Simulation summary

## Hf2ZrTiS8 (P1), substitutional N impurity at the S site (site 8 of 8), 1-in-16 replacement
r²SCAN+D3(BJ) results
cell length a: 3.565 Å
length of lattice vector b: 6.178 Å
unit-cell parameter c: 11.96 Å
⟨d⟩ from the doped site to its 3 NNs: 2.057 Å
relative change in mean atomic volume: -3.018 %

## HfAgZn (P4/nmm), neutral Ag on the Hf site, cell size N_atoms = 24
r2SCAN results
mean outward NN displacement Δr around the defect: -0.038 Å
maximum atomic displacement in the host lattice: 0.160 Å

## HfTiNi2Si2 (Amm2)
r²SCAN+rVV10 results
D(E) averaged from about 0.4 eV below to about 0.4 eV above E_F: 0.595 states/eV per atom

## Mn5Co (Cmmm), (100) surface, 7.0 Å film
SevenNet-l3i5 (machine-learned potential) results
surface energy γ: 2.65 J/m²